Calculations on NaHP2O6 (P-1, no. 2) with GGA-PBE yield an average volume per atom of 15.2 Å³ per atom. With r²SCAN, we obtain for RhMnKS3 (Cmcm, no. 63) a net magnetization of 0.00 Bohr magnetons per atom. Calculations on AuTm (Cmcm, no. 63) with GGA-PBE yield a bulk modulus K of 88 GPa. Calculations on VU2N3 (Immm, no. 71) with r²SCAN yield a calculated Eg of 0.00 eV. With GGA-PBEsol, we obtain for BeF2 (I-4) a mass density of 1.36 g/cm³. In the lab, BeF2 (amorphous) shows a density of 1.986 g/cm³ (298 K). With r²SCAN+rVV10, we obtain for Be3RbH7 (P3m1, no. 156) a mass density of 1.65 g/cm³ and a cohesive energy (E_coh) of 2.68 eV per atom. Calculations on Cu4Cs4Se5 (C2/m, no. 12) with r²SCAN yield an average volume per atom of 30.3 Å³ per atom. Calculations on PdNi5SbTe2 (I4mm, no. 107) with r²SCAN yield a mass density of 8.87 g/cm³, a cohesive energy (E_coh) of 4.01 eV per atom and a DOS at the Fermi level of 0.50 per eV per atom.